DFT results

TaMnIr2 (Pmmm), -0.75% biaxial strain in the (001) plane
functional: r2SCAN
remark: not the ground state
density of states within about 0.4 eV of the Fermi level: 0.586 states/eV per atom
spin polarisation near the Fermi level: 0.76 %
largest spin moment on one atom: 3.143 μB

TaNb6WC4 (P3m1), -0.5% biaxial strain in the (0001) plane
functional: r2SCAN+SOC
density of states within about 0.4 eV of the Fermi level: 0.372 states/eV per atom

AgNiCo2Mo4 (Pmm2), same cell size and shape as Mo4Co2CuNi
functional: r2SCAN+rVV10
density of states within about 0.4 eV of the Fermi level: 0.771 states/eV per atom

CdZnHfMg (Cm)
functional: SG4
density of states within about 0.4 eV of the Fermi level: 0.412 states/eV per atom

Pd4In3Sn3 (P2/c)
functional: r2SCAN
density of states within about 0.4 eV of the Fermi level: 0.363 states/eV per atom

Pt5Ni3 (Cmmm), no spin
functional: WC
density of states within about 0.4 eV of the Fermi level: 1.758 states/eV per atom

ordered AgSn1.5Ge0.5Te3 (C2/m)
functional: AM05
density of states within about 0.4 eV of the Fermi level: 0.357 states/eV per atom

Li7Mg5Ni4Ag2 (Cm)
functional: HSEsol
density of states within about 0.4 eV of the Fermi level: 0.316 states/eV per atom